With PBE0-D3(BJ)/SMD//B3LYP-D4 with 12 explicit outer waters, we obtain for the ionization of C8H5O4⁻ to its conjugate base C8H4O4²⁻ and H⁺ in aqueous solution (ligand, in any protonation state: phthalate) (remark: the method's mean absolute error on like measurements is 1.6 log units) a pKa at 25 °C of 2.8.
Calculations on Al3Ru2 [I4/mmm] (structure type Os2Al3, tensile axis ∥ [001], other σij = 0) with PBEsol (remark: not checked against measurements) yield an engineering tensile strain at the peak stress of 17.5 %.
With PBEsol (partly with r2SCAN force constants) + T-matrix and Boltzmann transport, we obtain for Ba_Mg in magnesium oxide (N_defect = 1E+20 cm-3, zero defect charge) (remark: the same calculation in r2SCAN missed its lab check) a mean phonon-defect scattering rate from the force-constant change alone (2 THz) of 0.72 ns⁻¹, a mean phonon-defect scattering rate from the force-constant change alone (3 THz) of 4.5 ns⁻¹, a mean phonon-defect scattering rate from the force-constant change alone (4 THz) of 24 ns⁻¹, a mean phonon-defect scattering rate from the force-constant change alone (6 THz) of 190 ns⁻¹, a mean phonon-defect scattering rate from the force-constant change alone (8 THz) of 180 ns⁻¹ and a mean phonon-defect scattering rate from the force-constant change alone (12 THz) of 250 ns⁻¹.
With r2SCAN-D4//ωB97X-D3(BJ), we obtain for polar dissociation of B2Br4(g) to BBr2⁺ + BBr2⁻ by electron collision (parent molecule: diboron tetrabromide) (remark: not checked against measurements) a thermochemical threshold energy at 0 K of 9.83 eV.
With optB86b-vdW, we obtain for a 3-layer stack of MoSe2 in AbA BcB CbC stacking (sites lettered from the bottom, anions in capitals) (remark: not checked against measurements) a lattice constant (fixed at the lone layer's) of 3.291 Å, an interlayer binding energy (per interface) of 25.14 meV/Å², an electrostatic potential step (vacuum above minus below) of -52.4 mV and an out-of-plane 2D polarization (positive upward) of -0.464 pC/m.
Calculations on Ni5Sb2 [C2/m] (r2SCAN-relaxed structure, b < c < a) with HSE06 + Boltzmann transport with a constant mean free path (remark: the same calculation in r2SCAN missed its lab check; the mean Hall coefficient's sign depends on the scattering that is assumed) yield an ordinary weak-field Hall coefficient at 295 K (negative if electron-like) (averaged over directions) of 0.010 ×10⁻¹⁰ m³/C.
Calculations on a Ga atom (bonded to 4 O; 3.39 Å from the defect) at interstitial H (charge -1; as a hydroxyl; nearest metals Ga at 2.4 Å, Zn at 2.6 Å, In at 2.8 Å, Zn at 3.3 Å and Zn at 3.4 Å) in low-density a-InGaZnO4 (ρ = 4.75 g/cm³) with r2SCAN (remark: not checked against measurements; a learned potential made the glass; metals trap two of the electrons, and in HSE06 such forms are almost never as stable as charge +1; includes a lasting rearrangement of the glass; without the cell's charged background, about 0.2 eV higher per unit of positive charge; with the core hole its sign may differ) yield an initial-state Ga 1s binding-energy shift (relative to its element's mean in the defect-free film) of -0.33 eV and an initial-state Ga 1s binding-energy shift (relative to the same atom without the defect) of 0.03 eV.
Calculations on the band of the scissor of CH2 bonded to two C (one mode per cell) at the reacting site after the step O-H* + Ru(EtCp)(dmpd) → O-Ru(EtCp)* + Hdmpd (dmpd = 2,4-dimethylpentadienyl) on alpha-cristobalite SiO2 (101) surface carrying 4.9 × 10¹⁴ single silanols/cm² (1.6 nm² surface cell) with PBEsol (remark: not checked against measurements; the product may have lower forms) yield an infrared intensity (per cell, field normal to the surface) of 2.0 km/mol.
Calculations on an O atom (bonded to 2 Si at 1.61 Å with an angle of 144°; 5.7 Å into the amorphous SiO2 from the interface) in a stack of model 3 of the SiO2/Si(001) interface with HSE06 (remark: one small model of the interface) yield an intrinsic-atomic-orbital (IAO) charge of O (ground state) of -0.93 e.
Calculations on a vacancy of Zr next to interstitial H in monoclinic ZrO2 [P21/c] (charge -3, C1 symmetry, local vibrational mode: the 2nd highest of 2, a bend or wag of H across its bond to O) with r2SCAN (remark: the structure may be metastable in r2SCAN) yield an isotope shift of the harmonic wavenumber (¹⁸O in place of ¹⁶O at an O 0.98 Å from the defect's H) of -3.2 cm-1.
With ωB97M-V/SMD//B3LYP-D4, we obtain for the aqueous reaction between the HF2⁻ anion and SiH(SiH3)2-H (a cluster analogue of silicon) that breaks the Si–H bond (extra explicit waters: 6, etchant: 1 M, mechanism: associative) (remark: this method missed its lab check) an electronic energy of the reactant complex relative to the separated reactants of -16.9 kJ/mol, an electronic energy of the first transition state relative to the separated reactants (Si-F forms) of 41.5 kJ/mol, an electronic energy of the intermediate relative to the separated reactants (adduct) of 29.9 kJ/mol, an electronic energy of the second transition state relative to the separated reactants (Si-H breaks and H transfer) of 46.2 kJ/mol and an electronic energy of the product complex relative to the separated reactants of -67.1 kJ/mol.
With PBEsol on r2SCAN+rVV10 geometries, we obtain for rutile TiO2 ((110) film strained 50% of the way to the lattice of WO2, space group Imma, the ideal rutile cell's axes a ≤ b) (remark: not checked against measurements) a mean Born effective charge of Ti along a of 5.73 e, a mean Born effective charge of Ti along b of 5.73 e, a mean Born effective charge of Ti along c of 7.50 e, a mean Born effective charge of O along a of -2.87 e, a mean Born effective charge of O along b of -2.87 e and a mean Born effective charge of O along c of -3.75 e.
With r2SCAN+rVV10 on rescaled r2SCAN geometries, we obtain for the bound F–vacancy pair, with the vacancy on the Ti site, in dititanium nitride [P42/mnm] (vacancy creation plus F insertion beside 5 Ti and 2 N, HF dissociating to supply F and give off H2, removed Ti at the pure element's chemical potential) (remark: not checked against measurements) a solution energy (without zero-point energy) of 2.51 eV and a solution energy (with zero-point energy from r2SCAN) of 2.45 eV.
Calculations on tellurium-doped InP (F-43m) with a dopant concentration of 3.1×10²⁰ atoms/cm³ (1.56% of the phosphorus replaced) (non-SOC calculation, ordered array of charge-neutral dopants, undoped r2SCAN+rVV10 cell parameters) with r2SCAN (remark: the same calculation in HSE06 missed its lab check; the sampled k-points may miss some valleys) yield a Fermi level above the valence band edge of 1.894 eV, a rise of the absorption edge of 0.891 eV, an optical effective mass of the electrons of 0.258 m_e and a unscreened plasma energy of 1.28 eV.
With PBE0-D3(BJ)//ωB97X-D3(BJ), we obtain for gaseous RhCp(PMe3) (name: (cyclopentadienyl)(trimethylphosphine)rhodium) (remark: not checked against measurements) an anion vertical detachment energy of 0.90 eV.
Calculations on the Cu + Re system (two neutral atoms in free space) (lowest-lying state found, measured from the free-atom dissociation limit) with scalar-relativistic Hartree-Fock (remark: not checked against measurements) yield an interaction energy (0.35 Å apart) of 7673.0 eV, an interaction energy (0.4 Å apart) of 5172.2 eV, an interaction energy (0.45 Å apart) of 3614.9 eV, an interaction energy (0.5 Å apart) of 2595.1 eV, an interaction energy (0.6 Å apart) of 1382.8 eV and an interaction energy (0.7 Å apart) of 746.8 eV.